{"formula": "Rb3LaO3", "sg": "Imma", "xc": "DFT (r2SCAN)", "electrons per atom (filled shells, O 2p)": 5.1, "band centre from the valence band top (filled shells, O 2p) [eV]": -0.93}
{"formula": "SrCaAg2", "sg": "P4/mmm", "xc": "DFT (r2SCAN)", "colour CIELAB (L*)": 77, "colour CIELAB (a*)": -5, "colour CIELAB (b*)": 1, "colour CIELAB (C*)": 5}